DFT results

clean Cu(111), reaction [C5H9O2]* + HfCl4 → Cl* + [C5H9O2]HfCl3* at a full inhibitor layer of pivalic acid (bound by tBuCOOH → C5H9O2* + ½ H2; 3.4 per nm²), 1.48 nm² cell, gas at 10 Pa; transition-state theory on rev-vdW-DF2//r2SCAN+rVV10 (remark: not checked against measurements; a chelated product may be lower; a product has no bond to the surface, and might desorb; from a constrained structure, not a true saddle; the top may be a constrained point on the way into the layer; with estimated vibrations); log10(k_rev/s⁻¹) at 250 °C 1.3
a-Si3N4 slab terminated by NH2 (4.3 nm⁻²) and NH (4.3 nm⁻²), reaction [C5HF6O2]* + RuO4 → [C5HF6O2]O2RuO2* at a full inhibitor layer of hexafluoroacetylacetone (enol) (bound by Hhfac + NH2* → C5HO2F6* + NH3; 1.7 per nm²), 1.16 nm² cell, gas at 10 Pa; transition-state theory on HSE06-D3(BJ)//r2SCAN+rVV10 (remark: not checked against measurements; its edge-sharing tetrahedra may be unusually reactive; its electronic state is in doubt; one patch of a glass that a learned potential made; the slab has a lower form; with estimated vibrations); log10(k_rev/s⁻¹) at 250 °C -5.8
amorphous Al2O3 with 7.2 OH/nm², reaction OH* + PhCOOH → C7H5O2* + H2O (PhCOOH = benzoic acid), 1.11 nm² cell, gas at 10 Pa; transition-state theory on rev-vdW-DF2//r2SCAN+rVV10 (remark: this method missed its lab check on sticking probabilities; a lower path may exist; an unconfirmed saddle; one patch of a glass that a learned potential made; the slab has a lower form; with estimated vibrations); log10(k_rev/s⁻¹) at 250 °C 12.1; lg of the reactive collision probability at the surface at 250 °C 0.0
clean W(110), reaction Si(nBu)(OH)3 → Si(nBu)(OH)2* + OH* (Si(nBu)(OH)3 = butyltrihydroxysilane), 1.13 nm² cell, gas at 10 Pa; transition-state theory on rev-vdW-DF2//r2SCAN+rVV10 (remark: this method missed its lab check on sticking probabilities); log10(k_rev/s⁻¹) at 250 °C 6.1
clean Ru(0001), reaction Ru(cymene)(chd) → C16H21Ru* + H* (by C-H scission; Ru(cymene)(chd) = (1,3-cyclohexadiene)(p-cymene)ruthenium) at a full inhibitor layer of acetylacetone (enol) (bound by Hacac → C5H7O2* + ½ H2; 2.5 per nm²), less one molecule per cell,, 1.57 nm² cell, gas at 10 Pa; transition-state theory on r2SCAN+rVV10 (remark: not checked against measurements; a spectator ligand has slipped on or left its metal; other bonds change too; the top may be a constrained point on the way into the layer; with estimated vibrations); log10(k_rev/s⁻¹) at 250 °C 7.1
clean TiN(100), reaction Ru(EtCp)(dmpd) → Ru(dmpd)* + EtCp* (Ru(EtCp)(dmpd) = (2,4-dimethylpentadienyl)(ethylcyclopentadienyl)ruthenium) at a full inhibitor layer of trimethoxy(propyl)silane (bound by Si(nPr)(OMe)3 → SiC5H13O2* + CH3O*; 1.7 per nm²), 1.78 nm² cell, gas at 10 Pa; transition-state theory on optB88-vdW//r2SCAN+rVV10 (remark: not checked against measurements; a product has no bond to the surface, and might desorb; a spectator ligand has slipped on or left its metal; from a constrained structure, not a true saddle; with estimated vibrations); log10(k_rev/s⁻¹) at 250 °C -1.1
Cu2O(100) with 5.6 bridging OH per 100 Å² (model for the native oxide on copper), reaction O-H* + AlMe2(OiPr) → O-AlMe2* + iPrOH (AlMe2(OiPr) = isopropoxodimethylaluminium), 1.43 nm² cell, gas at 10 Pa; transition-state theory on rev-vdW-DF2//r2SCAN+rVV10 (remark: this method missed its lab check on sticking probabilities); log10(k_rev/s⁻¹) at 250 °C 6.8; lg of the reactive collision probability at the surface at 250 °C 0.0
clean Mo(110), reaction C4H11OSi* + H2 → SiMe3(OMe) + H* at a full inhibitor layer of methoxytrimethylsilane (bound by SiMe3(OMe) → SiC4H11O* + ½ H2; 2.6 per nm²), 1.54 nm² cell, gas at 10 Pa; transition-state theory on optB88-vdW//r2SCAN+rVV10 (remark: r2SCAN+rVV10 missed its lab check on layers' densities and losses; a barrierless path may exist; a higher saddle may lie on the way; a lower path may exist; the saddle covers only part of the step); log10(k_rev/s⁻¹) at 250 °C 7.7; lg of the reactive collision probability at the surface at 250 °C -5.3
amorphous HfO2 with 6.7 OH/nm², reaction O-H* + Hf(NEtMe)4 → O-Hf(NEtMe)3* + HNEtMe (Hf(NEtMe)4 = tetrakis(ethylmethylamido)hafnium) at a full inhibitor layer of acetylacetone (enol) (bound by Hacac + OH* → C5H7O2* + H2O; 3.3 per nm²), less one molecule per cell,, 1.19 nm² cell, gas at 10 Pa; transition-state theory on HSE06-D3(BJ)//r2SCAN+rVV10 (remark: not checked against measurements; one patch of a glass that a learned potential made; with estimated vibrations); log10(k_rev/s⁻¹) at 250 °C 12.8; lg of the reactive collision probability at the surface at 250 °C -21.2
amorphous SiO2 after drying, with exposed, strained Si and a free OH coverage of 1.4 per nm², reaction HfCp(NMe2)3 → Hf(C5H5)(NMe2)2* + NMe2* (opening one of the surface's Si-O bonds; HfCp(NMe2)3 = (cyclopentadienyl)tris(dimethylamido)hafnium), 1.45 nm² cell, gas at 10 Pa; transition-state theory on ωB97M-V//r2SCAN+rVV10 (remark: r2SCAN+rVV10 missed its lab check on sticking probabilities; a lower path may exist; an unconfirmed saddle; one patch of a glass that a learned potential made; the slab has a lower form; with estimated vibrations); log10(k_rev/s⁻¹) at 250 °C -1.1; lg of the reactive collision probability at the surface at 250 °C 0.0
bare Co(0001), reaction MoOCl4 → MoOCl3* + Cl*, 0.84 nm² cell, gas at 10 Pa; transition-state theory on optB88-vdW//r2SCAN+rVV10 (remark: r2SCAN+rVV10 missed its lab check on sticking probabilities; a lower path may exist; its electronic state is in doubt; with estimated vibrations); log10(k_rev/s⁻¹) at 250 °C 6.6
monoclinic ZrO2(-111), hydroxylated (4.5 bridging OH per nm²), reaction Hf(NO3)4 → Hf(NO3)3* + NO3*, 1.33 nm² cell, gas at 10 Pa; transition-state theory on optB88-vdW//r2SCAN+rVV10 (remark: r2SCAN+rVV10 missed its lab check on sticking probabilities; a higher saddle may lie on the way); log10(k_rev/s⁻¹) at 250 °C 8.4
bare TiSi2 (C54) (001), reaction Ru(chd)(CO)3 → C9H7O3Ru* + H* (by C-H scission; Ru(chd)(CO)3 = tricarbonyl(1,3-cyclohexadiene)ruthenium), 1.57 nm² cell, gas at 10 Pa; transition-state theory on r2SCAN+rVV10 (remark: this method missed its lab check on sticking probabilities; the product is barely a minimum; the slab has a lower form; with estimated vibrations); log10(k_rev/s⁻¹) at 250 °C 10.9
amorphous MoO3 with 4.1 OH per nm² (a model of molybdenum's native oxide), reaction [C2H3O2]* + HfCl4 → Cl* + [C2H3O2]HfCl3* at a full inhibitor layer of acetic acid (bound by AcOH + OH* → C2H3O2* + H2O; 4.1 per nm²), 1.46 nm² cell, gas at 10 Pa; transition-state theory on r2SCAN+rVV10 (remark: not checked against measurements; a lower path may exist; a structure isn't fully relaxed; a surface atom is drawn up, over an unknown barrier; from a constrained structure, not a true saddle; in the adsorbed product the ligand only bridges to the surface; one patch of a glass that a learned potential made; other bonds change too; the reference layer relaxed to a lower form; with estimated vibrations); log10(k_rev/s⁻¹) at 250 °C 6.0
hydroxylated wurtzite ZnO(0001), with 5.6 bridging OH per nm², reaction O-H* + RuO4 → O-RuO3(OH)*, 1.08 nm² cell, gas at 10 Pa; transition-state theory on HSE06-D3(BJ)//r2SCAN+rVV10 (remark: r2SCAN+rVV10 missed its lab check on sticking probabilities; a higher saddle may lie on the way; its electronic state is in doubt; other bonds change too; the path was followed in a higher electronic state; the polar slab has an unscreened field); log10(k_rev/s⁻¹) at 250 °C 9.0
AlN(0001) terminated by 75% Al-NH2 and 25% Al-NH3, following the surface step N-H(s) + MoO2Cl2 → N-MoO2Cl(s) + HCl, reaction MoO2Cl* + H2 → MoHO2* + HCl, 1.00 nm² cell, gas at 10 Pa; transition-state theory on rev-vdW-DF2//r2SCAN+rVV10 (remark: not checked against measurements; the adsorbed by-product has given its proton to another atom; the polar slab has an unscreened field; the precursor's own reaction is doubtful; the reference surface relaxed to a lower form); log10(k_rev/s⁻¹) at 250 °C 10.9; Arrhenius activation energy of the gaseous product's desorption step, 250 °C 0.42 eV; base-10 logarithm of the product desorption rate constant in s⁻¹ at 250 °C 12.2